Computed values

GGA-PBEsol predicts that GdFe₂Ge₂ (I4/mmm, No. 139) has a cell parameter a of 3.985 Å, a lattice parameter c of 9.860 Å, a density of 8.787 g/cm^3 and a mean NN distance of 2.466 Å. In experiments on it, a = 3.989 Å (ThCr2Si2 type, powder, X-ray diffraction).
PET-OMAD-S (machine-learned potential) predicts that Cs2AgSbCl6 double perovskite (Fm-3m) (+1.8% shear strain between [110] and [001]) has an E_strain of 0.254 meV/atom and a σ_shear of 0.155 GPa.
RPBE predicts that ScAlN2 (I41/amd) (remark: doubtful: it includes the strain energy of another functional's geometry) has a ΔEf of -1.25 eV/atom.
AM05 gives HgMg₃S₂Se₂ (Cmm2, No. 35) a ΔEf of -1.07 eV/atom.
LDA gives cubic dicalcium stannide a theoretical lowest direct band-gap energy E_dir of 0.627 eV. Measurements on Ca2Sn (Pnma) find a band gap of 0.9 eV (298 K, from conductivity slope or optical absorption edge, not stated which).
PBE0@PBE gives a sheet of BiSbTe3 (+2.4% biaxial strain in its plane) (remark: doubtful) an electron affinity χ of 4.23 eV.
LDA predicts that Ta2WN3 (R32) has a cell parameter a of 4.996 Å, a lattice parameter c of 8.520 Å, a density of 15.90 g/cm^3 and a mean NN distance of 2.188 Å.
r²SCAN predicts that zirconium monosilicide (Cmmm, No. 65) has a ΔEf of -0.56 eV/atom. Measurements on ZrSi (phase not stated) find a formation enthalpy of -155 kJ/mol (298 K).